Computed values

ordered Sr0.5Ca0.5CuSi (P-3m1, no. 164); r²SCAN; interband ε2 (0.5 eV): 3.5; interband ε2 (0.75 eV): 3.2; interband ε2 (1 eV): 24; interband ε2 (1.25 eV): 28; interband ε2 (1.5 eV): 17; interband ε2 (2 eV): 8.7
ScZr5 (Amm2, no. 38); r²SCAN; interband ε2 (0.5 eV): 61; interband ε2 (0.75 eV): 61; interband ε2 (1 eV): 45; interband ε2 (1.25 eV): 35; interband ε2 (1.5 eV): 32; interband ε2 (2 eV): 28
Y2MgZn2 (P4/mbm); r²SCAN; interband ε2 (3 eV): 6.0; interband ε2 (5 eV): 6.0
Ti2Pt8Ge (Immm, no. 71); r²SCAN; interband ε2 (0.5 eV): 36; interband ε2 (0.75 eV): 34; interband ε2 (1 eV): 39; interband ε2 (1.25 eV): 37; interband ε2 (1.5 eV): 37; interband ε2 (2 eV): 32
Zr2Cu2Ag (P4/mbm, no. 127); r²SCAN; interband ε2 (0.5 eV): 69; interband ε2 (0.75 eV): 29; interband ε2 (1 eV): 24; interband ε2 (1.25 eV): 19; interband ε2 (1.5 eV): 20; interband ε2 (2 eV): 16
Ba2LaIr (R3m, no. 160); r²SCAN; interband ε2 (3 eV): 8.1; interband ε2 (5 eV): 3.6
SrAu4Ga8Si (P4mm); r²SCAN; interband ε2 (0.5 eV): 109; interband ε2 (0.75 eV): 52; interband ε2 (1 eV): 41; interband ε2 (1.25 eV): 27; interband ε2 (1.5 eV): 23; interband ε2 (2 eV): 22
La6S5 (C2/m); r²SCAN+rVV10; interband ε2 (0.5 eV): 80; interband ε2 (0.75 eV): 48; interband ε2 (1 eV): 22; interband ε2 (1.25 eV): 12; interband ε2 (1.5 eV): 7.3; interband ε2 (2 eV): 4.8
Mg3Ni9GeC2 (P-3m1); r²SCAN; interband ε2 (3 eV): 8.1; interband ε2 (5 eV): 5.6
Ca2Au4Zn3Al (P-4m2, no. 115); r²SCAN; interband ε2 (3 eV): 5.6; interband ε2 (5 eV): 5.6
Y2Ir2In (Immm, no. 71); r²SCAN; interband ε2 (0.5 eV): 50; interband ε2 (0.75 eV): 35; interband ε2 (1 eV): 22; interband ε2 (1.25 eV): 18; interband ε2 (1.5 eV): 19; interband ε2 (2 eV): 14
La2NiPd3Sn4 (P-4m2, no. 115); r²SCAN; interband ε2 (3 eV): 9.4; interband ε2 (5 eV): 8.4
BaLaNi2Sb2 (P-3m1, no. 164); r²SCAN+rVV10; interband ε2 (3 eV): 6.6; interband ε2 (5 eV): 9.7
HgOsO4 (C2/c, no. 15); r²SCAN+rVV10; interband ε2 (3 eV): 1.2; interband ε2 (5 eV): 2.7
Cs2PbAs2S6 (P-3m1); r²SCAN+rVV10; interband ε2 (0.5 eV): 0.07; interband ε2 (0.75 eV): 0.88; interband ε2 (1 eV): 3.0; interband ε2 (1.25 eV): 3.9; interband ε2 (1.5 eV): 4.6; interband ε2 (2 eV): 4.1
AgZn4Ga3 (C2/m, no. 12); r²SCAN; interband ε2 (0.5 eV): 98; interband ε2 (0.75 eV): 67; interband ε2 (1 eV): 64; interband ε2 (1.25 eV): 51; interband ε2 (1.5 eV): 39; interband ε2 (2 eV): 25